Calculated properties

According to r2SCAN, the (110) surface of CsCl-type IrGa (space group Pm-3m) (6.5 Å film) has a work function of 5.08 eV.
According to HSE06@PBE, a sheet of Sn3S2Se4 (space group R3) (2 layers) (remark: doubtful) has an electron affinity of 5.23 eV.
According to PBEsol, N substituting for O ($\mathrm{N_{O}}$) in rutile tungsten dioxide (space group P4$_{2}$/mnm) (25% N doping) has a N(E) within ~0.4 eV of E$_{F}$ of 0.427 states/eV per atom.
According to PBEsol, Sn substituting for In (next to 4 Sb) in In4BAs2Sb3 (space group Cm) (1 in 12) has a N(E) within ~0.4 eV of E$_{F}$ of 0.151 states/eV per atom.
At the HSE06@PBE level, a 2D sheet of Bi2 Sb2 Se3 Te3 (space group Cm) (1-layer slab) shows a calculated direct band gap of 1.712 eV.
According to HSE06@PBE, the (010) surface plane of Ge1 N2 O1 Si1 (space group Cc) (t$_{film}$ = 11.3 Å) has a calculated energy gap of 3.89 eV.
According to LDA, a 2D sheet of ordered Sn$_{0.5}$Ge$_{0.5}$Se (space group P2$_{1}$/m) (4L) has an ionization potential of 4.93 eV.
At the MS2 level, ordered HfSe$_{0.75}$Te$_{1.25}$ (space group P3m1) shows a N(E) within ~0.4 eV of E$_{F}$ of 0.231 states/eV per atom.